Simulation summary

| Compound | Space group | Method | Remark | Result |
|---|---|---|---|---|
| hafnium silicon selenide (HfSiSe) | P4/nmm, no. 129 | r2SCAN + SOC | The undoped crystal's own electrons and holes change the coefficient by 10 μV/K or more up to 10²¹ per cm³ at 300 K, up to 10²¹ at 600 K and up to 10²¹ at 900 K, and the second set's often at heavier doping and lower temperature too. Those values, of which some even have their sign reversed, hang on the overlap, and on giving electrons and holes the same relaxation time. r2SCAN can close a real gap. HSE06 gives these bands no gap | intrinsic Seebeck coefficient along the a axis at room temperature -2 μV K⁻¹ |
| CuCd2GaSe4 | I-42m | HSE06 + SOC | - | intrinsic Seebeck coefficient along the a axis at 900 K -569 μV K⁻¹; undoped c-axis Seebeck coefficient at 900 K -523 μV K⁻¹ |
| Se7Sn5 | C2/m, no. 12 | r2SCAN + SOC | The undoped crystal's own electrons and holes change the coefficient by 10 μV/K or more up to 10²⁰ per cm³ at 300 K, up to 10²¹ at 600 K and up to 10²¹ at 900 K, and the second set's often at heavier doping and lower temperature too. Those values, of which some even have their sign reversed, hang on the overlap, and on giving electrons and holes the same relaxation time. r2SCAN can close a real gap. HSE06 gives these bands no gap | intrinsic Seebeck coefficient at 900 K 3 μV K⁻¹ |
| CdCu2GeS2Se2 | Fmm2, no. 42 | HSE06 + SOC | - | intrinsic Seebeck coefficient at 600 K -668 μV K⁻¹; intrinsic Seebeck coefficient at 900 K -433 μV K⁻¹ |
| Cu2CdSiSe2S2 | Fmm2 | HSE06 + SOC | - | intrinsic Seebeck coefficient along the a axis at 900 K -565 μV K⁻¹; Sb (undoped, 900 K) -791 μV K⁻¹; undoped c-axis Seebeck coefficient at 900 K -744 μV K⁻¹ |
| ordered Ge0.4375Si0.5625 | Pm, no. 6 | r2SCAN + SOC | The undoped crystal's own electrons and holes change the coefficient by 10 μV/K or more up to 10¹⁸ per cm³ at 600 K and up to 10¹⁹ at 900 K, and the second set's often at heavier doping and lower temperature too. Those values hang on the gap, and on giving electrons and holes the same relaxation time. r2SCAN usually makes a gap too narrow. HSE06 gives these bands a gap of 0.95 eV | thermoelectric power of the undoped crystal along its least conducting principal axis at 900 K -48 μV K⁻¹ |
| RbNdTe2 | R-3m | DFT-HSE06 | - | intrinsic Seebeck coefficient along the a axis at 900 K -68 μV K⁻¹ |
| CaAuSb | P63mc | r2SCAN + SOC | The undoped crystal's own electrons and holes change the coefficient by 10 μV/K or more up to 10²⁰ per cm³ at 300 K, up to 10²⁰ at 600 K and up to 10²⁰ at 900 K, and the second set's often at heavier doping and lower temperature too. Those values, of which some even have their sign reversed, hang on the overlap, and on giving electrons and holes the same relaxation time. r2SCAN can close a real gap | undoped c-axis Seebeck coefficient at 600 K 26 μV K⁻¹; undoped c-axis Seebeck coefficient at 900 K -19 μV K⁻¹ |
| Ca4GeN4 | P21/c | r2SCAN + SOC | - | S (undoped, highest-σ direction, 900 K) -988 μV K⁻¹; zero-doping Seebeck coefficient at 900 K in the second most conductive principal direction -952 μV K⁻¹; thermoelectric power of the undoped crystal along its least conducting principal axis at 900 K -954 μV K⁻¹ |
| Ag4O4STe | P2_13, no. 198 | HSE06 + SOC | - | intrinsic Seebeck coefficient at 900 K -891 μV K⁻¹ |
| Se4SnSr3 | P4/mmm, no. 123 | r2SCAN + SOC | The undoped crystal's own electrons and holes change the coefficient by 10 μV/K or more up to 10¹⁸ per cm³ at 900 K, and the second set's often at heavier doping and lower temperature too. Those values hang on the gap, and on giving electrons and holes the same relaxation time. r2SCAN usually makes a gap too narrow. HSE06 gives these bands a gap of 0.96 eV | undoped c-axis Seebeck coefficient at 900 K 12 μV K⁻¹ |
| BaSr2Te3 | P-3m1 | HSE06 + SOC | - | intrinsic Seebeck coefficient along the a axis at 900 K -326 μV K⁻¹; undoped c-axis Seebeck coefficient at 900 K -306 μV K⁻¹ |
| C6H4N10S2Zn | C2/c, no. 15 | r2SCAN + SOC | The undoped crystal's own electrons and holes change the coefficient by 10 μV/K or more up to 10¹⁸ per cm³ at 900 K, and the second set's often at heavier doping and lower temperature too. Those values hang on the gap, and on giving electrons and holes the same relaxation time. r2SCAN usually makes a gap too narrow. HSE06 gives these bands a gap of 2.39 eV; The holes are so heavy that they may hop rather than move in bands, which the calculation assumes | intrinsic Seebeck coefficient at 900 K -160 μV K⁻¹ |
| BaIn2O4 | P2_1/c, no. 14 | r2SCAN + SOC | - | intrinsic Seebeck coefficient at 900 K -865 μV K⁻¹ |
| CaIn2P2 | P6_3/mmc, no. 194 | HSE06 + SOC | - | intrinsic Seebeck coefficient along the a axis at 600 K -479 μV K⁻¹; intrinsic Seebeck coefficient along the a axis at 900 K -358 μV K⁻¹; undoped c-axis Seebeck coefficient at 600 K 485 μV K⁻¹; undoped c-axis Seebeck coefficient at 900 K 371 μV K⁻¹ |
| Ca2S5Sb2 | P2_1/c, no. 14 | HSE06 + SOC | - | S (undoped, highest-σ direction, 900 K) -889 μV K⁻¹; zero-doping Seebeck coefficient at 900 K in the second most conductive principal direction 1015 μV K⁻¹ |
| SiSrZn | P6_3/mmc, no. 194 | r2SCAN + SOC | The undoped crystal's own electrons and holes change the coefficient by 10 μV/K or more up to 10²⁰ per cm³ at 300 K, up to 10²⁰ at 600 K and up to 10²¹ at 900 K, and the second set's often at heavier doping and lower temperature too. Those values, of which some even have their sign reversed, hang on the overlap, and on giving electrons and holes the same relaxation time. r2SCAN can close a real gap. HSE06 gives these bands no gap | intrinsic Seebeck coefficient at room temperature -8 μV K⁻¹; intrinsic Seebeck coefficient at 900 K -7 μV K⁻¹ |
| AgAsS | Pnma | HSE06 + SOC | - | intrinsic Seebeck coefficient at room temperature -78 μV K⁻¹ |
| aluminum monoselenide (AlSe) | P6_3/mmc, no. 194 | r2SCAN + SOC | - | intrinsic Seebeck coefficient at 900 K -93 μV K⁻¹ |
| CaSn4Te5 | Immm, no. 71 | r2SCAN + SOC | The undoped crystal's own electrons and holes change the coefficient by 10 μV/K or more up to 10¹⁸ per cm³ at 600 K and up to 10¹⁹ at 900 K, and the second set's often at heavier doping and lower temperature too. Those values hang on the gap, and on giving electrons and holes the same relaxation time. r2SCAN usually makes a gap too narrow. HSE06 gives these bands a gap of 0.40 eV | Sb (undoped, 600 K) -19 μV K⁻¹; Sb (undoped, 900 K) -15 μV K⁻¹ |
| WMo2Se4S2 | P3m1 | HSE06 + SOC | - | undoped c-axis Seebeck coefficient at 600 K 1117 μV K⁻¹; undoped c-axis Seebeck coefficient at 900 K 664 μV K⁻¹ |
| stibnite Sb2S3 | Pnma | r2SCAN + SOC | - | intrinsic Seebeck coefficient at 600 K -595 μV K⁻¹ |
| Cu2Se3Zr | C2/m, no. 12 | r2SCAN + SOC | The undoped crystal's own electrons and holes change the coefficient by 10 μV/K or more up to 10¹⁸ per cm³ at 600 K and up to 10¹⁹ at 900 K, and the second set's often at heavier doping and lower temperature too. Those values, of which some even have their sign reversed, hang on the gap, and on giving electrons and holes the same relaxation time. r2SCAN usually makes a gap too narrow | thermoelectric power of the undoped crystal along its least conducting principal axis at 600 K 132 μV K⁻¹; thermoelectric power of the undoped crystal along its least conducting principal axis at 900 K 123 μV K⁻¹ |
| MoNiP2 | P6_3/mmc, no. 194 | r2SCAN + SOC | The undoped crystal's own electrons and holes change the coefficient by 10 μV/K or more up to 10²¹ per cm³ at 300 K, up to 10²¹ at 600 K and up to 10²¹ at 900 K, and the second set's often at heavier doping and lower temperature too. Those values, of which some even have their sign reversed, hang on the overlap, and on giving electrons and holes the same relaxation time. r2SCAN can close a real gap. HSE06 gives these bands no gap | intrinsic Seebeck coefficient at room temperature -1 μV K⁻¹; intrinsic Seebeck coefficient at 600 K -3 μV K⁻¹; intrinsic Seebeck coefficient at 900 K -5 μV K⁻¹ |